Calculated properties

Q: What does r2SCAN give for AgZnCr4S8 [#216]?
A: The magnetic moment is 0.79 μB/atom.

Task: estimate the HSE06 result for Nb3V(PO4)6 [#1].
Answer: electronic permittivity 3.16, refractive index 1.78, birefringence 0.039, reflectance below the gap 0.078 and electronic polarisability 48.0 Å³ per formula unit

Task: estimate the r²SCAN+SOC result for TmBi2O4Cl [#123].
Answer: undoped conductivity over relaxation time (a, 900 K) 0.00015 ×10¹⁸ per Ω m s and undoped conductivity over relaxation time (c, 900 K) 9.3e-05 ×10¹⁸ per Ω m s

Q: What does r²SCAN+rVV10 give for TaOI2 [C2/m] (at 600 K)?
A: The cubic forces at classical thermal displacements percent of harmonic is 23, the four phonon percent of heat carrying phonons scattering is 17 and the tunnelling percent of conductivity is 2.

Q: What does r2SCAN give for NiAuF [#31] (temperature: 300 K)?
A: The frequency below which heat is carried (50%) is 48 cm-1 and the frequency below which heat is carried (90%) is 169 cm-1.

Task: estimate the r²SCAN+rVV10 and r²SCAN result for Ba2ZnS3 [Pnma].
Answer: electron Frohlich coupling 1.90, electron polaron binding 63 meV, electron polaron mass 0.85 m_e, hole Frohlich coupling 2.65, hole polaron binding 89 meV and hole polaron mass 2.3 m_e

Q: What does r²SCAN+rVV10 give for CsAgTeS3 [#14] (temperature: 300 K)?
A: The lattice thermal conductivity (a) is 0.57 W/(m K), the lattice thermal conductivity (b) is 0.63 W/(m K) and the lattice thermal conductivity (c) is 0.70 W/(m K).

Q: What does r2SCAN give for K2Zn2Be2Si3O11 [#74]?
A: The rms displacement along one axis at 298 K (K) is 0.125 Å, the rms displacement along one axis at 298 K (Zn) is 0.085 Å, the rms displacement along one axis at 298 K (Be) is 0.082 Å, the rms displacement along one axis at 298 K (Si) is 0.067 Å and the rms displacement along one axis at 298 K (O) is 0.098 Å.

Task: estimate the r2SCAN result for Sr(BH4)2 [#60].
Answer: highest phonon frequency 2456 cm-1, mean phonon frequency 1061 cm-1, Debye temperature of the mean phonon frequency 2036 K, widest phonon gap 1056 cm-1, zero point energy 197.4 meV/atom and isochoric specific heat at 298 K 0.993 J/(g K)

Task: estimate the r²SCAN+U result for NaDyNiWO6 [#4] (temperature: 300 K).
Answer: frequency below which heat is carried (50%) 49 cm-1 and frequency below which heat is carried (90%) 127 cm-1

Task: estimate the r²SCAN+rVV10 result for AsTeSe3 [#11].
Answer: volume 26.3 Å³/atom

Q: What does HSE06+SOC give for mobile electrons in CaAl2Sb2O7 [#155]?
A: The highest power factor over relaxation time (300 K) is 16 ×10¹⁰ W/(m K² s), the highest power factor over relaxation time (600 K) is 30 ×10¹⁰ W/(m K² s) and the highest power factor over relaxation time (900 K) is 42 ×10¹⁰ W/(m K² s).

Q: What does r2SCAN give for Ca3ZnAl4O10 [#29]?
A: The largest Pockels coefficient is 0.27 pm/V, the largest n3r is 1.35 pm/V and the largest n3r over the permittivity along the field is 0.14 pm/V.

Q: What does r2SCAN give for Cu3TaTeSe3 [R3m] (at 600 K)?
A: The lattice thermal conductivity within one 100 nm grain (a) is 1.3 W/(m K), the lattice thermal conductivity within one 100 nm grain (b) is 1.3 W/(m K) and the lattice thermal conductivity within one 100 nm grain (c) is 1.4 W/(m K).

Q: What does r2SCAN give for CdBeO2 [I-42d]?
A: The refractive indices for light polarised (across c) is 2.067 and the refractive indices for light polarised (along c) is 2.048.

Task: estimate the r2SCAN result for YAl2N3 [Cmc21] (at 300 K).
Answer: frequency below which heat is carried (50%) 74 cm-1 and frequency below which heat is carried (90%) 330 cm-1